Compound  Functional  Remark  Splitting to the next level [meV]
+0.45%-strained Si with [B] = 2 × 10¹⁴ cm⁻³  VASP (r2SCAN)  the next with an even envelope  25.8
silicon doped with 2×10¹³ cm⁻³ of gallium at a strain of +0.38%  VASP (PBEsol)  the next with an even envelope  25.6
Mg-doped GaP (1.2×10¹⁵ cm⁻³) under +0.52% strain  VASP (PBEsol)  the next with an even envelope  27.2